Computed values

rhombohedral ordered Ge0.25Si0.75 (R-3), (0001) in-plane biaxial strain of +0.5% by PET-OMAD-S (machine-learned potential) -> energy relative to the unstrained cell 0.466 meV/atom, mean in-plane stress, positive in tension 0.797 GPa
Ca2HfZrSbP3 (Pm), -1% biaxial strain in the (001) plane by PET-MAD-S 1.6 (machine-learned potential) -> energy relative to the unstrained cell 2.004 meV/atom, mean in-plane stress, positive in tension -1.428 GPa
orthorhombic trilead tetraoxide (Pb3O4) (Pbam), (100) in-plane biaxial strain of -0.75% by DFT-PBEsol -> energy relative to the unstrained cell 0.856 meV/atom, mean in-plane stress, positive in tension -1.125 GPa
NiAs-type magnesium telluride (P6_3/mmc), [1-100], [11-20] shear strain component = +1.5% by MACE-MPA-0 (machine-learned potential) -> energy relative to the unstrained cell 0.404 meV/atom, shear stress 0.326 GPa
monoclinic SnWMoS6 (Cm), uniaxially strained by +2% along [010] by MACE-MPA-0+D3(BJ) (machine-learned potential) -> energy relative to the unstrained cell 4.327 meV/atom, uniaxial stress, positive in tension 3.530 GPa
MgSc2HfN4 (P2/m), +3% uniaxial strain along [100] by DFT-r2SCAN -> energy relative to the unstrained cell 11.98 meV/atom, uniaxial stress, positive in tension 11.12 GPa
orthorhombic Y2HfTi3Ir4 (C222), uniaxially strained by -0.8% along [100] by PET-OMAD-S (machine-learned potential) -> energy relative to the unstrained cell 0.578 meV/atom, uniaxial stress, positive in tension -1.154 GPa
monoclinic CuAlSTe (Cc), (001) in-plane biaxial strain of +1% by DFT-PBEsol -> energy relative to the unstrained cell 1.045 meV/atom, mean in-plane stress, positive in tension 0.755 GPa